[B3LYP-D4/C-PCM with no outer waters] aqueous [TiOCl3(OH)]²⁻, distorted square pyramidal, singlet: O-H bond length of the most positive H = 0.969 Å, zero-point energy = 48.6 kJ/mol, coordination number of Ti = 5
[B2GP-PLYP-D3(BJ)//ωB97X-D3(BJ)] gaseous WCp(CO)⁺, triplet, cation of: carbonyl(cyclopentadienyl)tungsten: electronic energy of the quintet relative to the triplet = 0.47 eV
[r2SCAN on r2SCAN+rVV10 geometries] a free-standing (101) film of 6 cation layers cut from rutile (P42/mnm) GeO2, 2×1 cell, with 1 NH3 taken up on each face per 46 Å² cell (remark: not checked against measurements; sensitive to the arrangement of H): magnitude of the difference between its faces' vacuum levels = 0.00 eV
[DFT-LDA] TiO2 in the rutile structure with Ti partially replaced by La and Ta (1 and 1, respectively, in 8 formula units), lowest arrangement found, stress-free, space group P1, the ideal rutile cell's axes a ≤ b (remark: the same calculation in PBEsol on the r2SCAN+rVV10 structure missed its lab check; the rutile cell is partly reconstructed): optical permittivity along a = 5.46, optical permittivity along b = 5.52, optical permittivity along c = 6.68
[rev-vdW-DF2] surface reaction SiCl2F2* → SiClF2* + Cl* on the Ni-terminated δ-Ni2Si(100) surface (axes b < a < c) (remark: not checked against measurements): reaction energy (each species adsorbed separately) = -1.13 eV
[PBEsol on r2SCAN geometries] Rh (Fm-3m, No. 225), Y substituting for Rh at the (111) coherent twin boundary (remark: not checked against measurements): segregation energy (on the site nearest the fault plane, negative if bound) = -0.058 eV, segregation energy (on the lowest site near the fault, negative if bound) = -0.127 eV
[DFT (PBEsol)] B2 RuAl, Zn replacing Al (remark: not checked against measurements): change in formation energy at a hydrostatic volume change of -1.5% = -1 meV, change in formation energy at a hydrostatic volume change of +1.5% = 0 meV, change in formation energy at -2% biaxial strain in the (001) plane = -13 meV, change in formation energy at +2% biaxial strain in the (001) plane = -11 meV, change in formation energy at -1% strain under uniaxial stress along [100] = -2 meV, change in formation energy at +1% strain under uniaxial stress along [100] = -1 meV
[DFT (PBEsol)] RhSn2 (Cmce, No. 64), r2SCAN structure, axes b < c < a: mean Fermi velocity = 6.24 ×10⁵ m/s
[rev-vdW-DF2] elementary step SiH2N(C(CH3)(NCH3))(CH3)* → SiH2* + Me-amd* on the (10-15) surface of ruthenium, Me-amd: N,N'-dimethylacetamidinate (remark: not checked against measurements): reaction energy (each species adsorbed separately) = -0.25 eV
[r2SCAN + T-matrix and Boltzmann transport] zinc-blende AlAs (F-43m), interstitial B, charge +1, no free-carrier scattering, 1e20 defects/cm³ (remark: this method missed its lab check on dopants that give free carriers; the defect's scattering is probably a little low): lattice thermal conductivity at 300 K (with only the defect's force-constant change, as if it had no mass) = 32.2 W/(m K)
[ωB97M-V//ωB97X-D3(BJ)] gaseous Hf(OMe)3, name: trimethoxohafnium: Hf 6s share of the extra electron's orbital in the relaxed anion = 48 %, Hf 5d share of the extra electron's orbital in the relaxed anion = 39 %, share of the extra electron's orbital in the relaxed anion that lies outside the free atoms' occupied shells = 8 %, root-mean-square radius of the extra electron's orbital in the relaxed anion = 2.5 Å
[HSE06 ΔSCF on r2SCAN+rVV10 geometries] (101) face of alpha-cristobalite SiO2 carrying 4.9 hydroxyls per square nanometre as single silanols, C atom (in C8H19MoN2O; bonded to 3 H and C; one of 6 alike) of the adsorbed product of the step O-Mo(NtBu)2(NMe2)* + H2O → O-Mo(NtBu)2(OH)* + HNMe2 (earlier: Mo(NtBu)2(NMe2)2 binds at O-H and loses NMe2 as HNMe2), coverage 0.61 per nm² (remark: its lab check passed, but had no case like this; the product may have lower forms): core-level C 1s binding energy (from the vacuum level of the adsorbate-free surface, calibrated to one measured line) = 290.16 eV
[r2SCAN meta-GGA] alpha-GaN, As replacing N next to H at an interstitial site, charge +1: Bader charge of Ga (one atom 1.8 Å from the defect's centre) = 1.33 e, Bader charge of N (one atom 2.2 Å from the defect's centre) = -1.52 e, Bader charge of Ga (one atom 2.2 Å from the defect's centre) = 1.44 e, Bader charge of N (mean over 2 atoms 2.9 Å from the defect's centre) = -1.60 e, Bader charge of Ga (mean over 2 atoms 2.9 Å from the defect's centre) = 1.62 e, Bader charge of N (mean over 2 atoms 3.0 Å from the defect's centre) = -1.59 e
[r2SCAN+rVV10] Mo(110), with half a layer of O in threefold hollows (2×1), Si atom (in ClH2Si; bonded to 2 H and Cl, and to O of the surface) of reacted SiH2Cl2 (split into ClH2Si (on O) and Cl (on Mo)), coverage 0.89 per nm² (remark: other products may be lower): bond length Si-H = 1.47 Å, bond length Si-Cl = 2.05 Å, bond length Si-O (to the surface) = 1.66 Å, height above the adsorbate-free surface's top heavy atom = 1.9 Å
[r2SCAN+rVV10//rev-vdW-DF2] TaI5_ads → TaI4_ads + I_ads on silicon-terminated TaSi2(10-12) (remark: the same calculation in rev-vdW-DF2 missed its lab check; the saddle has no imaginary mode on a rigid slab; the saddle is mainly another motion than the bond's breaking; further bonds break past the saddle): activation barrier from the adsorbed reactant = 0.17 eV, energy of the transition state relative to the gas-phase reactant = -2.73 eV
[CCSD(T)//ωB97X-D3(BJ)] addition reaction RuO4 + CH3OH → RuO3(CH3O)(OH) in the gas phase (remark: not checked against measurements; a species has a lower, rearranged form): reaction enthalpy at 298 K = 84.8 kJ/mol
[r2SCAN+rVV10] clean Si(001)-2×1, gain peak (mostly the Si-H stretch of SiH bonded to three Si) in the infrared difference spectrum (after less before, reacting groups only, field normal to the surface, 20 cm-1 line width) of the step SiH4(g) → SiH3* + H* (at neighbouring atoms of two dimers in one row (bare Si and bare Ge)), 2.4 nm² cell (remark: the product may have lower forms): harmonic wavenumber = 2148 cm-1
[r2SCAN meta-GGA] Ir (Fm-3m, No. 225), in hydrostatic tension: strain energy (at 0.8% mean linear strain) = 9.5 meV/atom, strain energy (at 2% mean linear strain) = 56.0 meV/atom, strain energy (at 4% mean linear strain) = 206.2 meV/atom, strain energy (at 6% mean linear strain) = 428.3 meV/atom
[RPBE//PBE0-D3(BJ)] the gas-phase reaction SiCl2I2 → SiCl2 + I2 (remark: the same calculation in ωB97M-V missed its lab check on main-group barriers): activation enthalpy at 298 K (one step) = 253.2 kJ/mol
[r2SCAN-D4/SMD//B3LYP-D4] Si nitride Si-N bond cleavage by OH⁻ (Si(NHSiH3)2(NH2)-NH2 cluster, aqueous phase), 3 further explicit waters, etchant at 1 mol/L, associative path (remark: this method missed its lab check; in ωB97M-V/SMD it lies below a neighboring minimum, so is no barrier from that side): Gibbs energy of the second transition state relative to the separated reactants (H transfer, 25 °C) = 27.4 kJ/mol, Gibbs energy of the third transition state relative to the separated reactants (Si-N breaks, 25 °C) = 6.1 kJ/mol
[r2SCAN meta-GGA] bixbyite In2O3 (Ia-3, No. 206), F replacing O next to Zn replacing In, charge 0, on the In site with 6 O at 2.13 to 2.23 Å (remark: such values missed their lab check): initial-state O 1s binding-energy shift from the perfect crystal (one atom 2.2 Å from the defect's centre, the lower in value of 2 sorts there) = -0.16 eV, initial-state O 1s binding-energy shift from the perfect crystal (one atom 2.2 Å from the defect's centre, the higher in value of 2 sorts there) = -0.10 eV, initial-state O 1s binding-energy shift from the perfect crystal (one atom 2.4 Å from the defect's centre) = -0.24 eV, initial-state O 1s binding-energy shift from the perfect crystal (one atom 2.7 Å from the defect's centre) = -0.28 eV, initial-state O 1s binding-energy shift from the perfect crystal (one atom 3.1 Å from the defect's centre) = -0.19 eV, initial-state O 1s binding-energy shift from the perfect crystal (one atom 3.2 Å from the defect's centre) = 0.18 eV
[PBE0-D3(BJ)//ωB97X-D3(BJ)] dissociation of CHF2 into CF2 and H in the gas phase (remark: not checked against measurements): bond dissociation energy at 0 K = 2.90 eV
[PBE0-D3(BJ)] gaseous WOCl2 (remark: a ground state's spin is unsure): W-Cl distance (centre to ligand) = 2.263 Å, W-O distance (centre to ligand) = 1.67 Å, intrinsic atomic orbital charge on the central W = 1.24 e, Bader charge on the central W = 1.99 e
[r2SCAN meta-GGA] baddeleyite-type HfO2, migration of the Si_Hf–v_Hf pair, path: the lowest for long-range travel along one line, charge -4 (remark: not checked against measurements): migration barrier = 4.85 eV
[r2SCAN ΔSCF] corundum (Al2O3), Cl replacing O next to Cl replacing O, charge 0, atom: O with 3 Al at 1.78 to 1.91 Å, 2.2 Å from the defect (remark: such values missed their lab check): core-level O 1s binding-energy shift (relative to the perfect crystal) = -0.93 eV, initial-state part of the O 1s shift (relative to the perfect crystal) = -0.88 eV, final-state (screening) part of the O 1s shift (relative to the perfect crystal) = -0.05 eV
[optB88-vdW//rev-vdW-DF2] reaction Ni(CH3CH(CH2)CH3)(tmeda)Cl* → Ni(CH3C(CH2)CH3)(tmeda)Cl* + H* on Al/Ni-terminated NiAl(110), tmeda: tetramethylethylenediamine (remark: this method puts whole depositions too far uphill): reaction energy (each species adsorbed separately) = 0.25 eV
[LC-ωPBE-D3(BJ)/SMD//B3LYP-D4] Y–O bond cleavage in Y(OH)2(H2O)-OY(OH)2(H2O) (a cluster model of Y2O3) by F⁻ in aqueous solution, 3 further explicit waters, etchant at 1 mol/L, a path on which the metal first binds the new group (remark: this method missed its lab check; includes the metal's uptake of water; the metal may hold too few waters; forms with a further bridge, which can be much lower, were left out): Gibbs energy of the reactant complex relative to the separated reactants (25 °C) = -42.6 kJ/mol, Gibbs energy of the first transition state relative to the separated reactants (Y-F forms, 25 °C) = 4.4 kJ/mol, Gibbs energy of the intermediate relative to the separated reactants (with the bond whole and a new group other than water on the metal, 25 °C) = -65.9 kJ/mol, Gibbs energy of the second transition state relative to the separated reactants (Y-O breaks, 25 °C) = 0.9 kJ/mol, Gibbs energy of the product complex relative to the separated reactants (25 °C) = -0.2 kJ/mol
[RPBE] Si_3≡Si• centre near the interface of SiO2 on Si0.75Ge0.25(001) strained to Si, 0.8 Å into the Si0.75Ge0.25 from interface 2, total charge 0, reaction: Si• + H2 → Si-H + H (remark: one path at one site in one model; the released atom ends up bonded, not free; an end point may not be fully relaxed; the path dips below its end; the same calculation in HSE06 missed its lab check): reverse barrier = 0.86 eV, reaction energy (final less initial state) = 0.20 eV
[scalar-relativistic r2SCAN] an isolated pair of neutral Ar and Au atoms, lowest electronic state found, relative to the separate atoms (remark: not checked against measurements): interaction energy (2.2 Å apart) = 0.853 eV, interaction energy (2.4 Å apart) = 0.364 eV, interaction energy (2.6 Å apart) = 0.147 eV, interaction energy (2.8 Å apart) = 0.045 eV, interaction energy (3 Å apart) = -0.004 eV
[r2SCAN + defect scattering theory] Al8Mo3 (C2/m, No. 12), Cl replacing Al, the 4i Al site whose nearest neighbor is Al at 2.65 Å, cell with β = 101° (remark: not checked against measurements; only the initial slope, as a whole at.% may add far less; may not be converged with the cell's size): residual resistivity in the dilute limit (averaged over directions) = 5030 μΩ cm per at.%, residual resistivity in the dilute limit (along a) = 3210 μΩ cm per at.%, residual resistivity in the dilute limit (along b) = 6010 μΩ cm per at.%, residual resistivity in the dilute limit (along c) = 5550 μΩ cm per at.%
[HSE06 on r2SCAN geometries] amorphous In-Ga-Zn oxide (In:Ga:Zn = 4:1:1), O atom (neighbours In at 2.10 Å (which has 5 O), In at 2.12 Å (5 O), In at 2.12 Å (5 O), In at 2.52 Å (6 O); 2.74 Å from the defect) at an O vacancy (charge +2; the missing O was bonded to 3 In and 1 Zn; nearest metals In at 2.3 Å, In at 2.4 Å, In at 2.4 Å, Zn at 2.7 Å and Ga at 3.6 Å) (remark: such values missed their lab check; a learned potential made the glass; includes a lasting rearrangement of the glass): quadrupole coupling C_Q of ¹⁷O = 2.96 MHz, field-gradient asymmetry η = 0.79
[r2SCAN-D4/SMD//B3LYP-D4] the aqueous oxidation of the Ge-Te bond of GeH2(OH)-TeGeH3 (a cluster model of GeTe) by H2O2, 3 further explicit waters, etchant at 1 mol/L, multistep oxidation (remark: this method missed its lab check; the change with temperature is unreliable; B3LYP-D4 and ωB97M-V disagree, so the saddle may be misplaced): log10 of the Eyring rate per bond in s⁻¹ (80 °C, 1 mol/L of etchant) = 3.2